DFT results

TiBr4 adsorbed on Al-terminated γ-TiAl(110) by optB88-vdW//rev-vdW-DF2 (remark: the same calculation in rev-vdW-DF2 missed its lab check on binding energies) -> ΔG_ads (harmonic approximation, 200 °C, 10 Pa) -1.05 eV, ΔG_ads (harmonic approximation, 300 °C, 10 Pa) -0.78 eV, ΔG_ads (harmonic approximation, 400 °C, 10 Pa) -0.51 eV
cyclo[C(CH3)CH2CH2CHCHCH] adsorbed on Mo(110) by optB88-vdW//rev-vdW-DF2 (remark: the same calculation in rev-vdW-DF2 missed its lab check on binding energies) -> ΔG_ads (harmonic approximation, 200 °C, 10 Pa) -1.07 eV, ΔG_ads (harmonic approximation, 300 °C, 10 Pa) -0.77 eV, ΔG_ads (harmonic approximation, 400 °C, 10 Pa) -0.47 eV
Al(C2H5)Cl2 surface species on a RuAl(100) slab with aluminum termination by optB88-vdW//rev-vdW-DF2 (remark: the same calculation in rev-vdW-DF2 missed its lab check on binding energies) -> ΔG_ads (harmonic approximation, 200 °C, 10 Pa) -0.94 eV, ΔG_ads (harmonic approximation, 300 °C, 10 Pa) -0.66 eV, ΔG_ads (harmonic approximation, 400 °C, 10 Pa) -0.38 eV
AlF surface species on an Al3Ta(110) slab with aluminum termination by optB88-vdW//rev-vdW-DF2 (remark: the same calculation in rev-vdW-DF2 missed its lab check on binding energies) -> ΔG_ads (harmonic approximation, 200 °C, 10 Pa) -0.08 eV, ΔG_ads (harmonic approximation, 300 °C, 10 Pa) 0.14 eV, ΔG_ads (harmonic approximation, 400 °C, 10 Pa) 0.36 eV
SiO adsorbed on Ru/Si-terminated CsCl-type RuSi(110) by RPBE//rev-vdW-DF2 (remark: the same calculation in rev-vdW-DF2 missed its lab check on binding energies; a pose that displaces a surface atom is lower) -> ΔG_ads (harmonic approximation, 200 °C, 10 Pa) -0.46 eV, ΔG_ads (harmonic approximation, 300 °C, 10 Pa) -0.23 eV, ΔG_ads (harmonic approximation, 400 °C, 10 Pa) -0.01 eV
SiBr2Cl2 adsorbed on Si-terminated TaSi2(10-12) by rev-vdW-DF2 (remark: this method missed its lab check on binding energies) -> ΔG_ads (harmonic approximation, 200 °C, 10 Pa) 0.83 eV, ΔG_ads (harmonic approximation, 300 °C, 10 Pa) 1.09 eV, ΔG_ads (harmonic approximation, 400 °C, 10 Pa) 1.34 eV
cyclo-CH2CH2CH2CH2CHCH adsorption structure on TiN(100) with N/Ti surface termination by rev-vdW-DF2 (remark: this method missed its lab check on binding energies) -> ΔG_ads (harmonic approximation, 200 °C, 10 Pa) 0.56 eV, ΔG_ads (harmonic approximation, 300 °C, 10 Pa) 0.80 eV, ΔG_ads (harmonic approximation, 400 °C, 10 Pa) 1.04 eV
SiH3N(C(CH3)(NCH3))(CH3) adsorbate on the Ni-terminated δ-Ni2Si(100) slab (bulk lattice constants b < a < c) by rev-vdW-DF2 (remark: this method missed its lab check on binding energies; some starts fell apart, so it may be short-lived) -> ΔG_ads (harmonic approximation, 200 °C, 10 Pa) -1.30 eV, ΔG_ads (harmonic approximation, 300 °C, 10 Pa) -0.99 eV, ΔG_ads (harmonic approximation, 400 °C, 10 Pa) -0.67 eV
atomic Br adsorbed on Mo/N-terminated β-Mo2N(001) by rev-vdW-DF2 (remark: this method missed its lab check on binding energies) -> ΔG_ads (harmonic approximation, 200 °C, 10 Pa) -3.02 eV, ΔG_ads (harmonic approximation, 300 °C, 10 Pa) -2.82 eV, ΔG_ads (harmonic approximation, 400 °C, 10 Pa) -2.62 eV
O2 adsorbed on Co(0001) by rev-vdW-DF2 (remark: this method missed its lab check on binding energies; some starts fell apart, so it may be short-lived) -> ΔG_ads (harmonic approximation, 200 °C, 10 Pa) 0.31 eV, ΔG_ads (harmonic approximation, 300 °C, 10 Pa) 0.54 eV, ΔG_ads (harmonic approximation, 400 °C, 10 Pa) 0.77 eV
cyclo[C(CH3)CH2CH2CH2CH] adsorbed on Si-terminated ZrSi2(021) (axes c < a < b) by optB88-vdW//rev-vdW-DF2 (remark: the same calculation in rev-vdW-DF2 missed its lab check on binding energies) -> ΔG_ads (harmonic approximation, 200 °C, 10 Pa) 0.30 eV, ΔG_ads (harmonic approximation, 300 °C, 10 Pa) 0.59 eV, ΔG_ads (harmonic approximation, 400 °C, 10 Pa) 0.86 eV
CH3CH2CH2CH3 adsorbed on the Rh(111) surface by r2SCAN+rVV10//rev-vdW-DF2 (remark: the same calculation in rev-vdW-DF2 missed its lab check on binding energies; the slab's lower magnetic state isn't used) -> ΔG_ads (harmonic approximation, 200 °C, 10 Pa) 0.35 eV, ΔG_ads (harmonic approximation, 300 °C, 10 Pa) 0.58 eV, ΔG_ads (harmonic approximation, 400 °C, 10 Pa) 0.81 eV
C6H6 adsorbed on the Ir(211) surface by r2SCAN+rVV10//rev-vdW-DF2 (remark: the same calculation in rev-vdW-DF2 missed its lab check on binding energies) -> ΔG_ads (harmonic approximation, 200 °C, 10 Pa) -1.82 eV, ΔG_ads (harmonic approximation, 300 °C, 10 Pa) -1.55 eV, ΔG_ads (harmonic approximation, 400 °C, 10 Pa) -1.28 eV
C2H6 surface species on an Al3Ti(110) slab with aluminum termination by rev-vdW-DF2 (remark: this method missed its lab check on binding energies) -> ΔG_ads (harmonic approximation, 200 °C, 10 Pa) 0.73 eV, ΔG_ads (harmonic approximation, 300 °C, 10 Pa) 0.91 eV, ΔG_ads (harmonic approximation, 400 °C, 10 Pa) 1.08 eV
atomic Cl adsorbed on Mo/Si-terminated tetragonal MoSi2(110) by optB88-vdW//rev-vdW-DF2 (remark: the same calculation in rev-vdW-DF2 missed its lab check on binding energies) -> ΔG_ads (harmonic approximation, 200 °C, 10 Pa) -2.75 eV, ΔG_ads (harmonic approximation, 300 °C, 10 Pa) -2.55 eV, ΔG_ads (harmonic approximation, 400 °C, 10 Pa) -2.36 eV
NO adsorbed on Si-terminated NbSi2(10-12) by RPBE//rev-vdW-DF2 (remark: the same calculation in rev-vdW-DF2 missed its lab check on binding energies; the surface itself rearranges; some starts fell apart, so it may be short-lived) -> ΔG_ads (harmonic approximation, 200 °C, 10 Pa) -0.71 eV, ΔG_ads (harmonic approximation, 300 °C, 10 Pa) -0.45 eV, ΔG_ads (harmonic approximation, 400 °C, 10 Pa) -0.19 eV